Computed values

reaction Ru(CH2CHCHCH2)(PhEt)* → Ru(cyclo[C(CH2CH2)CHCHCHCHCH])(CH2CHCHCH2)* + H* on Ru(10-15) precovered with 1.2 PhEt per nm², 1.69 nm² cell, PhEt: ethylbenzene by harmonic transition-state theory on optB88-vdW//rev-vdW-DF2 (remark: the same calculation in rev-vdW-DF2 missed its lab check on clean surfaces' barriers; an adsorbate's ring lies on the surface, and has nearly left its metal; the barrier may be too high, as the path starts above the reactants' lowest state; may be too fast, as any rise to the separated fragments isn't counted) -> log10 of the forward rate constant in s⁻¹ (200 °C) 1.4, log10 of the forward rate constant in s⁻¹ (300 °C) 3.2, log10 of the forward rate constant in s⁻¹ (400 °C) 4.5
ZrCp(NMe2)3 adsorbed on a free monolayer of WS2, coverage 0.72 per nm², intact by r2SCAN+rVV10 (remark: not checked against measurements) -> adsorption energy (negative if bound) -0.75 eV
surface-fluorinated β-Ga2O3(010), 11.6 F nm⁻², reaction Ga(CF3COO)2* + F* → Ga vacancy + GaF(CF3COO)2(g) at a top Ga atom (originally bonded to 3 F and 2 O), 1.37 nm² cell by RPBE//r2SCAN+rVV10 (remark: not checked against measurements; the surface is metastable, as it has a lower form) -> desorption energy of the etch product 2.06 eV
reaction IrCl(CO)3* → IrCl(CO)2* + CO* on Si-terminated IrSi(011) (axes b < a < c) precovered with 10.2 H per nm², 1.57 nm² cell by RPBE//rev-vdW-DF2 (remark: the layer rearranges into a higher form than its reference, and a lower one may exist) -> activation barrier from the adsorbed reactant 0.00 eV, energy of the transition state relative to the gas-phase reactant -0.49 eV, energy of the transition state less that on the clean surface, both relative to the gas 1.07 eV
single Co adatom on fcc Co(111) by r2SCAN+rVV10 (remark: this method missed its lab check on metal adatoms) -> adsorption energy from the free atom (negative if bound) -4.119 eV
gas-phase oxidative addition RhCp + H2S → RhHCp(SH) by transition-state theory with Eckart tunneling on CCSD(T)//ωB97X-D3(BJ) (remark: the same calculation in ωB97M-V missed its lab check on rates; in ωB97M-V at 300 °C it's limited by collisions, so only an upper bound; part of the path wasn't followed, so the barrier may be higher; needs a change of spin, so may be far slower; overstated, as the saddle lies below the reactants; may be far slower at low pressure; its basis overbinds saddles with such heavy atoms, so the barrier is probably too low) -> log10 of the rate constant in cm³ molecule⁻¹ s⁻¹ (100 °C, triplet path, high-pressure limit) -9.4, log10 of the rate constant in cm³ molecule⁻¹ s⁻¹ (200 °C, triplet path, high-pressure limit) -9.3, log10 of the rate constant in cm³ molecule⁻¹ s⁻¹ (300 °C, triplet path, high-pressure limit) -9.3, log10 of the rate constant in cm³ molecule⁻¹ s⁻¹ (400 °C, triplet path, high-pressure limit) -9.3
near-interface O_As in an Al2O3/In0.5Ga0.5As(001) stack with an As-terminated In0.5Ga0.5As surface, 7.3 Å into the In0.5Ga0.5As from interface 1, the upper As-terminated (001) face of In0.5Ga0.5As against Al2O3, at a site bonded to 2 Ga + 2 In by HISS (remark: one site in one model; the same calculation in HSE06 missed its lab check) -> effective correlation energy U (charge 0) -0.47 eV
the reaction SiCl4* → SiCl3* + Cl* on Co/Si-terminated CoSi(100) precovered with 2.6 acac per nm², 1.56 nm² cell, acac: acetylacetonate by RPBE//rev-vdW-DF2 (remark: the reactant is unbound in this method, so this means little) -> activation barrier from the adsorbed reactant 2.09 eV
diamond cubic Si (space group Fd-3m), Ge on Si's site next to Zn on Si's site, net spin 2 μB at charge 0 and 1 μB at charge -1 by HSE06 + one-dimensional multiphonon theory (remark: the spin is unsure; from an extrapolated curve; such values missed their lab check badly, and real capture can be far faster) -> direct multiphonon capture cross-section at 300 K (hole capture at charge -1) 3.4e-14 cm², direct multiphonon capture cross-section at 150 K (hole capture at charge -1) 2.4e-14 cm², direct multiphonon capture cross-section at 450 K (hole capture at charge -1) 4.3e-14 cm², direct multiphonon capture coefficient at 300 K (hole capture at charge -1) 5.2e-07 cm³/s, activation energy of the capture cross-section near 300 K (hole capture at charge -1) 0.02 eV
HfO2 (space group Pca21, #29), La-Ta pair (La(Hf)–Ta(Hf)), charge -3, spin 1/2, about C1 symmetry, nucleus: Ta with 6 O at 2.00 to 2.39 Å and 1 Hf at 2.93 Å, part of the defect and with the most spin by r2SCAN on HSE06 geometries (remark: transition-metal guests' couplings missed their lab check; the electron may be partly the host's own; the orbital term is left out, and may be large; the isotropic part lacks core polarization; in a test radical the isotropic part was over 25% off the all-electron value) -> axial ¹⁸¹Ta hyperfine coupling b (A∥ = a + 2b) 33.9 MHz
a shorted capacitor of wurtzite Al0.67Sc0.33N (0001) between Ti-ended TiN(111) electrodes, 8 cation planes thick, ordered alloy with zigzag chains of the rarer cation, rock-salt TiN strained to fit the film, abrupt single-domain model, with Nb in place of the metal of the electrode's first plane at its top interface, polarized toward the top interface, at the interface that the polarization points toward by r2SCAN+rVV10 (remark: not checked against measurements; the electrode is strained by up to 5.6%) -> distance from the film's outermost cations to the electrode's first plane 2.69 Å, buckling of the electrode's first plane 0.23 Å, Bader charge of the nearer half of the electrode -2.05 e/nm², mean Bader charge of the film's outermost N -2.23 e, greatest height of the film's N beyond its outermost cations -0.52 Å
Cu (space group Fm-3m, #225), (100) cleavage with Se replacing Cu atoms at the fracture plane, 3.92 Se per nm² or 1 per 4 primitive cells of the plane, neutral cell, cut between atomic planes 1.79 Å apart, with Se on the relaxed surface after cleaving by r²SCAN -> Bader charge of Se -0.56 e, shortest Se-Cu distance 2.573 Å, height of Se above the outermost host atom 0.51 Å
[Ti(C2O4)2(H2O)3] in aqueous solution, pentagonal bipyramidal, singlet, ligand bound by 4 carboxyl O; ligand, in any protonation state: oxalate by B3LYP-D4/C-PCM with no outer waters -> highest harmonic wavenumber 3812 cm-1
the reaction SiF2* → SiF* + F* on Ir(100) by harmonic transition-state theory on optB88-vdW//rev-vdW-DF2 (remark: the same calculation in rev-vdW-DF2 missed its lab check on barriers) -> log10 of the forward rate constant in s⁻¹ (200 °C) 2.0, log10 of the forward rate constant in s⁻¹ (300 °C) 3.8, log10 of the forward rate constant in s⁻¹ (400 °C) 5.1, log10 of the backward rate constant in s⁻¹ (300 °C, per site at unit coverages) 7.5, log10 of the reaction probability per collision from the gas (300 °C) 0.0
Al(N(CH3)2)3 adsorbed on Al-terminated θ-CuAl2(001) precovered with 3.8 N(CH3)2 per nm², 1.83 nm² cell by rev-vdW-DF2 (remark: this method missed its lab check on clean surfaces; the surface itself rearranges; the layer rearranges into a higher form than its reference, and a lower one may exist) -> adsorption energy (negative if bound) -0.79 eV, change in adsorption energy from the clean surface (positive if weaker) 1.89 eV
zinc blende GaP, Sb replacing Ga, charge -1, spin 1/2, about C3v symmetry, nucleus: P with 3 Ga at 2.33 to 2.34 Å, 2.99 Å from the atom with the most spin by HSE -> net spin on the atom (in its Voronoi cell) 0.129 electrons, net s spin on the atom (in its PAW sphere) 0.028 electrons, net p spin on the atom (in its PAW sphere) 0.050 electrons, net d spin on the atom (in its PAW sphere) 0.004 electrons